{"formula": "the reaction MoF6* → MoF5* + F* on Mo(110)", "xc": "harmonic transition-state theory on RPBE//rev-vdW-DF2", "remark": "an adsorbed state has a lower form, perhaps behind a barrier; the saddle is mainly another motion than the bond's breaking", "log10 of the forward rate constant in s⁻¹ (200 °C)": 10.0, "log10 of the forward rate constant in s⁻¹ (300 °C)": 10.5, "log10 of the forward rate constant in s⁻¹ (400 °C)": 10.9}
{"formula": "Mo adatom on Mo/Si-terminated A15 Mo3Si(211)", "case": "without reconstruction, thermodynamically most stable termination", "xc": "RPBE + transition-state theory with r²SCAN vibrations", "remark": "the same calculation in r2SCAN missed its lab check on pure metals' adatoms; this ideal face wouldn't be stable in equilibrium", "log10 of the defect's own diffusion coefficient in cm²/s at 300 °C (along [01-1])": -15.6, "log10 of the surface mass-transport diffusivity δD in cm³/s at 100 °C (along [01-1], stoichiometric crystal)": -41.7, "log10 of the surface mass-transport diffusivity δD in cm³/s at 300 °C (along [01-1], stoichiometric crystal)": -30.5, "log10 of the surface mass-transport diffusivity δD in cm³/s at 400 °C (along [01-1], stoichiometric crystal)": -27.4}
{"formula": "atomic O adsorbed on α-quartz SiO2(0001) with 9.7 geminal silanols per nm²", "case": "coverage 0.70 per nm²", "xc": "ωB97M-V//r²SCAN+rVV10", "remark": "the same calculation in r2SCAN+rVV10 missed its lab check; at best metastable, as a reacted form is lower in r2SCAN+rVV10; a bond of the surface opens", "adsorption energy (negative if bound) [eV]": -0.94, "adsorption energy (against half a free O2 molecule) [eV]": 1.73}
{"formula": "the gas-phase dissociative ionization e⁻ + AgCl(CO) → Ag(CO) + Cl⁺ + 2 e⁻", "xc": "CCSD(T)//ωB97X-D3(BJ)", "remark": "not checked against measurements", "thermochemical threshold energy at 0 K [eV]": 17.13}